Pt2Cu(001) slab [Pnma], 4.1-Å-thick slab by HSE06 hybrid DFT → work function 5.11 eV
FeIrRhPd [P4mm], neutral iridium-on-rhodium antisite defect (Ir_Rh), 32-atom supercell, elemental reference states by mBEEF (remark: doubtful: it includes the strain energy of another functional's geometry) → formation enthalpy 0.17 eV
CsRbNa2Zn2S4 [C2] by HSE06 hybrid DFT → average distance from Cs to its 6 nearest neighbors 3.526 Å, average distance from Rb to its 6 nearest neighbors 3.497 Å
CrIr2Zn [P4/mmm] by r2SCAN meta-GGA → unit cell dimension a 2.737 Å, lattice parameter c 7.090 Å
FeCo4Ga3 [P4/mmm], neutral missing gallium atom (v_Ga) (8-fold site), supercell size: 32 atoms by r2SCAN meta-GGA → density of states N(E) averaged over approximately E_F ± 0.4 eV 0.427 states/eV per atom, spin polarisation of the electronic states near the Fermi level 19.40 %, largest single-site spin moment (m_max) 3.074 μB
AgSn4Sb5 [I4/mmm] by HSE06 hybrid DFT → density of states N(E) averaged over approximately E_F ± 0.4 eV 0.416 states/eV per atom
Hf3ZrRh2 [P4/mmm], (110) surface, 9.2 Å film by r2SCAN meta-GGA → surface energy γ 1.69 J/m²
Mg4RhGa [I4/mcm], Cd substituting for Ga, 1 in 4 by r2SCAN meta-GGA → density of states N(E) averaged over approximately E_F ± 0.4 eV 0.372 states/eV per atom
La2Au4Ga3Al [C222] by vdW-DF-cx → density of states N(E) averaged over approximately E_F ± 0.4 eV 0.511 states/eV per atom
Y3Ag8(110) slab [C2/m], 7.6-Å-thick slab by HISS (remark: doubtful: the cells may differ in a second way, such as a distortion that only some of them made, so their differences needn't come from the stated change) → density of states N(E) averaged over approximately E_F ± 0.2 eV 0.480 states/eV per atom
La2GaN3(001) slab [C2/c], 17.8-Å-thick slab by r2SCAN meta-GGA → E_vac − E_VBM 4.01 eV
Ir2AuZn3 [Cmmm], neutral zinc-on-iridium antisite defect (Zn_Ir), supercell size: 24 atoms by HISS → density of states N(E) averaged over approximately E_F ± 0.4 eV 0.184 states/eV per atom
InTiF5(010) slab [Imm2], 13.4-Å-thick slab by DFT (PBEsol) → E_vac − E_VBM 6.65 eV
NaHS [R3m], phosphorus substituting for sulfur (P_S), substitution level 1/12 by mBEEF → M_tot per cell 1.001 μB, largest single-site spin moment (m_max) 0.362 μB
TaSn2(101) slab [I4/mcm], 10.8-Å-thick slab by r2SCAN meta-GGA → computed band gap E_g 0.00 eV
Ga3AlSeTe5 [Cm], bismuth substituting for tellurium (Bi_Te) (site 2 of 5), substitution level 1/15 by HSE06 hybrid DFT → computed E_LUMO − E_HOMO 0.000 eV